Computed values

[DFT (r2SCAN)] Co1 Li2 Si1 (F-43m): formation energy from the elements = -0.15 eV/atom
[DFT (r2SCAN)] H2 Li1 Ni1 (R-3m): formation energy from the elements = -0.11 eV/atom
[r²SCAN+rVV10] Th3N4 (R-3m): formation energy from the elements = -1.90 eV/atom; vs experiment: formation enthalpy = -1.91 eV/atom (298 K)
[r²SCAN+D4] CuC4N3 (Pmn21): formation energy from the elements = 0.47 eV/atom
[DFT (r2SCAN)] Bi2 O6 Pd1 Zn1 (R3): formation energy from the elements = -1.10 eV/atom
[DFT (r2SCAN)] Ag1 F6 Rb2 Y1 (I4/m): formation energy from the elements = -3.19 eV/atom
[r²SCAN+rVV10] Li3AsI (P63/mmc): formation energy from the elements = -0.73 eV/atom
[DFT (PBE)] In4 Mg1 Sc1 (P4/mmm): formation energy from the elements = -0.23 eV/atom
[hybrid DFT (HSE06)] O6 Pt1 U1 Zn1 (P312): formation energy from the elements = -1.86 eV/atom
[DFT (PBEsol)] Al1 Li1 Si1 (P63mc): formation energy from the elements = -0.19 eV/atom
[r²SCAN+rVV10] Nd1 O2 Rb1 (Fd-3m), spin polarisation off: formation energy from the elements = -2.80 eV/atom
[DFT (r2SCAN)] O8 Ti1 Zr3 (P1): formation energy from the elements = -3.62 eV/atom